DFT results

formula, symmetry, functional, formation enthalpy [eV per atom]
MnPd3Cu2, P-3m1, DFT-r2SCAN, -0.29